At the HSE06 on r²SCAN+rVV10 geometries level, polar orthorhombic (Pca21) ZrO2 with Gd on 18.8% of the cation sites and compensating vacancies on 4.69% of the O sites (stress-free, one quasi-random Zr26Gd6O61 cell, uniform polarization reversal through the tetragonal structure) (remark: not checked against measurements; the polar phase is strongly distorted; a more distorted form of the stress-free polar phase is lower; the tetragonal structure is distorted; the reversed state isn't stable) shows a ΔE‡ to reach the t phase of 7.2 meV per formula unit.

At the DFT (r2SCAN) level, sphalerite-type AlN with Ca and Ti occupying 25% and 25% of the cation sublattice, respectively (stress-free, one quasi-random Al24Ca12Ti12N48 cell) (remark: not checked against measurements) shows an a-axis lattice parameter of 4.640 Å.

At the r²SCAN+rVV10 level, a top Ga atom (originally bonded to 3 F and 2 O) carrying 3 Me2amd (the surface has 3 F fewer; Me2amd = N,N'-dimethylacetamidinate) on fluorinated β-Ga2O3(010), with 11.6 F per nm² (1.37 nm² cell) (remark: a state is an ion pair, not a neutral adsorbed molecule; a state may be metastable; the surface is metastable, as it has a lower form) shows a QTAIM charge of the Ga atom of 1.78 e, a total Bader charge of the ligands of -1.25 e, an outward displacement Δz of the gallium atom of 2.82 Å and a remaining surface coordination of the Ga atom, ligands excluded of 0.0.

According to ωB97M-V//ωB97X-D3(BJ), the gas-phase DEA pathway of FeO(OH)$_2$ with FeO(OH)⁻ as the ionic fragment and OH as the neutral fragment (remark: not checked against measurements; unsure, as CCSD(T) disagrees; the double hybrid and the other functionals disagree) has a minimum energy thermochemically required for the reaction at 0 K of 0.58 eV.

At the LAK with a full core hole on r²SCAN geometries level, an O atom (neighbours In at 2.09 Å (which has 5 O), In at 2.12 Å (4 O), In at 2.23 Å (6 O), In at 2.47 Å (7 O); 2.52 Å from the defect) at an O vacancy (charge 0; the missing O was bonded to 3 In; nearest metals In at 1.8 Å, In at 1.9 Å, In at 2.5 Å, In at 3.2 Å and Zn at 3.5 Å) in amorphous In-Ga-Zn oxide (In:Ga:Zn = 2:1:2) (remark: such values missed their lab check; a learned potential made the glass) shows a shift in the O K-edge absorption threshold with respect to the same atom without the defect of -0.52 eV and an O K-edge absorption centroid shift relative to the same atom without the defect of -0.33 eV.

According to r²SCAN+rVV10, Si-doped polar orthorhombic HfO$_2$ (Pca2₁) with Si on 3.12% of cation sites (stress-free, one quasi-random Hf31SiO64 cell, uniform polarization reversal through the tetragonal structure) has a volume per cation site at the transition state of 33.16 Å^3 and a calculated bandgap energy (at the transition state) of 5.19 eV.

According to rev-vdW-DF2, CrB-type VB (Cmcm) (remark: not checked against measurements) has a harmonic formation free energy at 200 °C of -0.825 eV atom⁻¹, a harmonic formation free energy at 300 °C of -0.818 eV atom⁻¹ and a harmonic formation free energy at 400 °C of -0.812 eV atom⁻¹.

At the r²SCAN+rVV10 level, a free-standing (100) film of 2 cation layers cut from body-centred tetragonal (P42/mnm) AlN (indexed on a 5.3 × 5.3 × 3.1 Å cell, bare) (remark: not checked against measurements; the film left that phase as it relaxed, and what it became depends on the search) shows a layer-averaged bond length for cation layer 1 (layer 1 outermost, both faces averaged) of 1.788 Å.

According to rev-vdW-DF2, ruthenium deposition via RuCl4(g) → Ru(s) + 2 Cl2(g) (remark: this method missed its lab check, putting depositions too far uphill) has a reaction energy (electronic) of 1.52 eV, a Gibbs reaction energy at 200 °C, all gases at 1 bar each of 1.00 eV, a Gibbs reaction energy at 300 °C, all gases at 1 bar each of 0.90 eV and a Gibbs reaction energy at 400 °C, all gases at 1 bar each of 0.80 eV.

At the optB88-vdW on rev-vdW-DF2 geometries level, an ordered monolayer of the carboxylic acid C12H24O2 (R-COOH → RCOO* + H*, R = undecyl, H* on a surface anion) on bare monoclinic HfO2(-111) (4.58 molecules per nm², 2 per cell) (remark: this kind of calculation missed its lab check; such changes were mostly too negative) shows a Φ$_{coated}$ − Φ$_{uncoated}$ (step in E$_{vac}$ at zero band bending) of -1.42 eV.

At the PBE0-D3(BJ)//ωB97X-D3(BJ) level, the gas-phase ion-pair formation e⁻ + GaBr3(py) → GaBr2(py)⁺ + Br⁻ + e⁻ (py: pyridine) (remark: not checked against measurements) shows a minimum energy thermochemically required for the reaction at 0 K of 6.51 eV.

At the transition-state theory on RPBE with PBEsol's prefactor level, a single Rh adatom at an Si-substituted B-type step of Rh(111), with every second edge atom replaced by Si (remark: the same calculation in r2SCAN+rVV10 missed its lab check on barriers; the added element's arrangement is assumed) shows a Γ$_{hop}$ per path for step descent at 25 °C of 5e+07 s⁻¹, a Γ$_{hop}$ per path for step descent at 100 °C of 4.2e+08 s⁻¹, a Γ$_{hop}$ per path for step descent at 250 °C of 4.6e+09 s⁻¹ and a Γ$_{hop}$ per path for step descent at 400 °C of 1.8e+10 s⁻¹.

At the CCSD(T)//ωB97X-D3(BJ) level, dissociative electron ionisation of isolated GaH$_3$(CO) (products: GaH$_3$, CO⁺, 2 e⁻) (remark: not checked against measurements) shows a minimum energy thermochemically required for the reaction at 0 K of 14.28 eV.

According to hybrid DFT (HSE06), free-standing 2H-WS$_2$ monolayer with Pb at the S site (remark: such sites, shapes and spins missed their lab check) has a total spin moment, charge state +2 of 0.0 μ_B, a shortest Pb–W bond length, charge state +2 of 3.25 Å, a Pb Bader charge, charge state +2 of 0.93 e, a total spin moment, charge state +1 of 1 μ_B, a shortest Pb–W bond length, charge state +1 of 3.16 Å and a Pb Bader charge, charge state +1 of 0.76 e.

According to scalar-relativistic r²SCAN, a free pair of neutral krypton and rhenium atoms (lowest electronic state found, classical scattering by the repulsive part of the potential, by centre-of-mass energy) (remark: not checked against measurements) has a diffusion cross section at 100 eV of 5.05 Å², a diffusion cross section at 300 eV of 3.23 Å², a diffusion cross section at 1000 eV of 1.81 Å² and a diffusion cross section at 3000 eV of 1.00 Å².

According to DFT (r2SCAN), a Ga atom (bonded to 4 O; 3.75 Å from the defect) at an O vacancy (charge +2; the missing O was bonded to 2 In, 1 Ga and 1 Zn; nearest metals Zn at 2.5 Å, In at 2.8 Å, Ga at 2.8 Å, In at 3.3 Å and In at 3.5 Å) in amorphous oxide with a metal composition of In:Ga:Zn = 3:2:1 (remark: not checked against measurements; a learned potential made the glass; includes a lasting rearrangement of the glass; without the cell's charged background, about 0.2 eV higher per unit of positive charge; with the core hole its sign may differ) has an initial-state Ga 1s core-level binding energy shift relative to the Ga average in the defect-free film of 0.04 eV and an initial-state Ga 1s core-level binding energy shift relative to the same atom in the defect-free structure of 0.15 eV.

According to B2GP-PLYP-D3(BJ)//ωB97X-D3(BJ), the gas-phase dissociative electron attachment e⁻ + AlH3(NEtMe2) → AlH2(NEtMe2) + H⁻ (remark: not checked against measurements) has a minimum energy thermochemically required for the reaction at 0 K of 3.18 eV.

At the hybrid DFT (HSE06) level, an O atom (bonded to 1 Ga at 1.97 Å and 2 Hf at 2.05 to 2.08 Å; 0.6 Å into the amorphous HfO2 from the interface) in a stack of HfO$_2$ film on the GaAs(110) substrate (remark: one small model of the interface) shows an O IAO charge (ground state) of -0.75 e.

At the HSE06-D3(BJ)//r²SCAN+rVV10 level, the reaction O-Si(nPr)(OMe)2* + H2O + H2O → O-Si(nPr)(OH)(OMe)* + MeOH + H2O (co-reactant's ligand exchange; following O-H* + Si(nPr)(OMe)3 → O-Si(nPr)(OMe)2* + MeOH; the grafted Si is bonded to one O of the surface) on hydroxylated α-cristobalite SiO$_2$(101) with 4.9 single silanols per nm² (1.63 nm² cell) (remark: not checked against measurements) shows an E$_{coads}$ of both molecules before reaction, negative = bound of -1.18 eV, a reaction energy after desorption of the gaseous product, relative to the separated reactants of 0.03 eV, an E(separated products, best site found) − E(separated reactants) of -0.04 eV, a pre-desorption reaction energy, from separated reactants to adsorbed products of -0.93 eV and a desorption energy E$_{des}$ of both volatile products of 0.96 eV.

At the r²SCAN+rVV10 level, a free-standing rutile (P42/mnm) SnO$_2$(110) slab with 4 cation layers (at -2% biaxial strain, bare) (remark: not checked against measurements) shows an average Bader charge on the cations of cation plane 1, counting inwards from the surface (mean of the two sides) of 2.54 e and an average Bader charge on the cations of cation plane 2, counting inwards from the surface (mean of the two sides) of 2.61 e.

At the binary-encounter-Bethe (BEB) theory on Hartree-Fock orbitals with an ωB97M-V threshold level, gaseous TaCl3(OH) (name: trichloro(hydroxo)tantalum) (remark: not checked against measurements; Hartree-Fock's electronic state may differ from DFT's) shows a total electron-impact ionization cross section Q$_{ion}$(50 eV) of 13.8 Å², a total electron-impact ionization cross section Q$_{ion}$(70 eV) of 14.7 Å², a total electron-impact ionization cross section Q$_{ion}$(100 eV) of 14.3 Å², a total electron-impact ionization cross section Q$_{ion}$(200 eV) of 11.4 Å², a total electron-impact ionization cross section Q$_{ion}$(500 eV) of 6.69 Å² and a total electron-impact ionization cross section Q$_{ion}$(1000 eV) of 4.06 Å².

At the r²SCAN with semicore states level, an In atom (bonded to 6 O at 2.11 to 2.40 Å) in In-Zn-O in the amorphous phase (In:Zn at. ratio 1:1) (defect-free, quenched sample 1) (remark: such values missed their lab check, which had only other elements; a learned potential made the glass) shows a ¹¹⁵In quadrupolar coupling constant C_Q of 197 MHz.

At the DFT (r2SCAN) level, an Cu atom inserted into amorphous In$_2$O$_3$ (charge +1, Fermi level at mid-gap, mean over cells' lowest sites) (remark: not checked against measurements; a learned potential made the glass; charge or spin leaves the guest in some cells) shows a solution energy relative to bulk Cu of -0.83 eV and an insertion energy relative to an isolated Cu atom of -4.73 eV.

At the r²SCAN + spin-orbit coupling + Boltzmann transport with a constant mean free path level, AlB2-type TaB$_2$ (r2SCAN structure) (remark: the same calculation in r2SCAN missed its lab check) shows a low-field ordinary Hall constant at 295 K for a field applied along the a direction (positive if hole-like) of -1.31 ×10⁻¹⁰ m³/C, an ordinary Hall coefficient R$_0$ in the low-field limit (T = 295 K, H ∥ c, negative for electrons) of -0.913 ×10⁻¹⁰ m³/C and an ordinary Hall coefficient R$_0$ in the weak-field limit at 295 K, averaged over directions (negative for electron-like carriers) of -1.18 ×10⁻¹⁰ m³/C.